Simulation summary

Crystal, Symmetry, Theory, Atomic volume [Å^3/atom]
MnFeH4, P1, DFT (r2SCAN), 6.9
Bi₇SbO₁₂, "P1, no. 1", DFT (r2SCAN), 17.1